DFT results

According to DFT-PBEsol, ordered In0.5Al0.5Sb in P3m1, No. 156 ([11-20] axis strained uniaxially by +2%) has a min. optical phonon freq. at Γ (imag. as negative) of 34.40 cm⁻¹. According to PET-OMat-S (machine-learned potential), wurtzite indium mononitride has a min. optical phonon freq. at Γ (imag. as negative) of 87.73 cm⁻¹. According to DFT (r2SCAN), rutile hafnium(IV) oxide (remark: doubtful) has a min. optical phonon freq. at Γ (imag. as negative) of 96.42 cm⁻¹. According to PW91, CsCl-type TiRu ([110] axis strained uniaxially by +2.4%) has a min. optical phonon freq. at Γ (imag. as negative) of 198.5 cm⁻¹. According to DFT (r2SCAN), Al2NP in P3m1 has a min. optical phonon freq. at Γ (imag. as negative) of 159.3 cm⁻¹. According to DFT-PBEsol, BeZnTe2 in P3m1, No. 156 has a min. optical phonon freq. at Γ (imag. as negative) of 49.22 cm⁻¹, an average high-frequency dielectric constant of 8.068 and a polarization-averaged long-wavelength refractive index of 2.840. According to DFT (r2SCAN), anatase-type zirconium(IV) oxide (biaxial ε_∥ = -3%, (110) plane) has a min. optical phonon freq. at Γ (imag. as negative) of 104.9 cm⁻¹, an average high-frequency dielectric constant of 4.143 and a polarization-averaged long-wavelength refractive index of 2.035. In experiments on unstrained ZrO2 (phase not stated), the electronic permittivity is 4.8 (refractive index squared) and the refractive index is 2.2 (mean index). At the RPBE level, an ultrathin sheet of elemental silicon (Si) shows a min. optical phonon freq. at Γ (imag. as negative) of -143.8 cm⁻¹.